With r2SCAN, we obtain for the silicon–zinc anti-site defect pair in monoclinic Zn<sub>2</sub>Si<sub>2</sub>As<sub>3</sub>P (C2, monoclinic) (charge: 0) an energy required to interchange two atoms on nearby lattice sites of 1.17 eV. With r2SCAN, we obtain for the erbium–nickel anti-site defect pair in orthorhombic ErNiC<sub>2</sub> (Amm2, orthorhombic) (charge: 0) (remark: ends as another defect, in which an exchanged atom lies far from the site that it was given) an energy required to interchange two atoms on nearby lattice sites of 6.34 eV. With r2SCAN, we obtain for the aluminum–vanadium anti-site defect pair in cubic Co<sub>2</sub>VAl (Fm-3m, cubic) (charge: 0) an energy required to interchange two atoms on nearby lattice sites of 1.02 eV. With r2SCAN, we obtain for the magnesium–lead anti-site defect pair in cubic LaPrMgPb (F-43m, cubic) (charge: 0) an energy required to interchange two atoms on nearby lattice sites of -0.26 eV. Calculations on the sulfur–tin anti-site defect pair in orthorhombic tin monosulfide (SnS) (Cmcm, orthorhombic) (charge: 0) with r2SCAN+rVV10 (remark: ends as another defect, in which an exchanged atom lies far from the site that it was given) yield an energy required to interchange two atoms on nearby lattice sites of 2.67 eV. With r2SCAN, we obtain for the lanthanum–tungsten anti-site defect pair in rhombohedral La<sub>6</sub>WO<sub>12</sub> (R-3, rhombohedral) (charge: 0) an energy required to interchange two atoms on nearby lattice sites of 1.76 eV. Calculations on the niobium–selenium anti-site defect pair in monoclinic Nb<sub>2</sub>Se<sub>3</sub> (P2<sub>1</sub>/m, monoclinic) (charge: 0) with r2SCAN yield an energy required to interchange two atoms on nearby lattice sites of 6.15 eV. Calculations on B and Mg on each other's sites in Mg2B2O5 (P-1) (charge: 0) with r2SCAN (remark: ends as another defect, in which an exchanged atom lies far from the site that it was given) yield an energy required to interchange two atoms on nearby lattice sites of 4.05 eV.